Simulation summary

Task: estimate the HSE result for RbSrMoF₆ [Imma].
Answer: calculated energy band gap 3.6 eV

Task: estimate the HSE result for tau4-Al<sub>3</sub>FeSi<sub>2</sub> [Pbcn, no. 60].
Answer: calculated energy band gap 0.0 eV

Task: estimate the r2SCAN+U result for CoCaF<sub>5</sub> [P2<sub>1</sub>/c, no. 14].
Answer: calculated energy band gap 2.6 eV

Q: What does r2SCAN+U give for Ba2La2CoTe2O12 [R-3]?
A: The calculated energy band gap is 3.2 eV.

Task: estimate the HSE result for Yb<sub>3</sub>OSF<sub>5</sub> [Pm, no. 6].
Answer: calculated energy band gap 2.2 eV

Q: What does HSE give for RbNp2F8 [C2/m]?
A: The calculated energy band gap is 0.3 eV.

Q: What does HSE give for RuAs3O9 [P-1]?
A: The calculated energy band gap is 2.5 eV.

Q: What does HSE give for NaMoO<sub>8</sub>P<sub>2</sub> [P2<sub>1</sub>2<sub>1</sub>2<sub>1</sub>, no. 19]?
A: The calculated energy band gap is 3.3 eV.

Task: estimate the HSE result for C<sub>12</sub>H<sub>10</sub>Cl<sub>2</sub>HgN<sub>2</sub>O<sub>4</sub> [P-1, no. 2].
Answer: calculated energy band gap 3.4 eV

Q: What does HSE give for chromic sulphate (Cr<sub>2</sub>(SO<sub>4</sub>)<sub>3</sub>) [R-3, no. 148]?
A: The calculated energy band gap is 4.8 eV.

Q: What does HSE give for La<sub>4</sub>BaS<sub>6</sub> [Cmcm, no. 63]?
A: The calculated energy band gap is 0.0 eV.

Q: What does HSE give for SrCa8As6 [R-3]?
A: The calculated energy band gap is 2.0 eV.

Q: What does HSE give for Gd<sub>3</sub>La<sub>13</sub>O<sub>24</sub> [C2, no. 5]?
A: The calculated energy band gap is 5.0 eV.

Q: What does HSE give for Cu<sub>3</sub>Na<sub>2</sub>Ge<sub>4</sub>O<sub>12</sub> [P-1, no. 2]?
A: The calculated energy band gap is 3.9 eV.

Q: What does r²SCAN give for In<sub>9</sub>Cu<sub>4</sub>Y<sub>11</sub> [Cmmm, no. 65]?
A: The calculated energy band gap is 0.0 eV.

Task: estimate the HSE result for CeNa<sub>2</sub>SbTe<sub>4</sub> [P2/m, no. 10].
Answer: calculated energy band gap 1.4 eV

Q: What does r²SCAN give for YNb2Al4 [I4/mmm]?
A: The calculated energy band gap is 0.0 eV.

Task: estimate the HSE result for cesium neptunyl(VI) tetrachloride (Cs<sub>2</sub>NpO<sub>2</sub>Cl<sub>4</sub>) [C2/m, no. 12].
Answer: calculated energy band gap 3.4 eV

Task: estimate the HSE result for Rb4As3 [Cmcm].
Answer: calculated energy band gap 0.7 eV

Task: estimate the r2SCAN+rVV10 result for AuCuNa<sub>2</sub>Br<sub>6</sub> [P1, no. 1].
Answer: calculated energy band gap 0.2 eV

Q: What does r²SCAN give for AuBa<sub>4</sub> [Cm, no. 8]?
A: The calculated energy band gap is 0.0 eV.

Q: What does r2SCAN+rVV10 give for Ba2ScGeS5 [Cmc21]?
A: The calculated energy band gap is 0.0 eV.

Task: estimate the HSE result for Li3NpBr8 [C2/m].
Answer: calculated energy band gap 0.9 eV

Q: What does HSE give for BiAgRbF<sub>5</sub> [C2/c, no. 15]?
A: The calculated energy band gap is 4.6 eV.

Q: What does HSE give for WDyB<sub>4</sub> [Pbam, no. 55] (remark: 4f levels left out)?
A: The calculated energy band gap is 0.4 eV.

Q: What does r²SCAN give for ZnCo<sub>6</sub>Sc<sub>12</sub> [Im-3, no. 204]?
A: The calculated energy band gap is 0.0 eV.

Q: What does HSE give for BeICl [C2/m]?
A: The calculated energy band gap is 5.8 eV.

Q: What does HSE give for V3SCl7 [Cm]?
A: The calculated energy band gap is 2.5 eV.

Task: estimate the r²SCAN result for Y<sub>3</sub>LaB<sub>24</sub> [P4/mmm, no. 123].
Answer: calculated energy band gap 0.0 eV

Q: What does HSE give for K3MoN3 [Cmcm]?
A: The calculated energy band gap is 2.2 eV.

Task: estimate the HSE result for Rb3K3MnBr8 [R-3m].
Answer: calculated energy band gap 4.6 eV

Task: estimate the HSE result for Nd3WO6(BO3) [P63] (remark: 4f levels left out).
Answer: calculated energy band gap 4.9 eV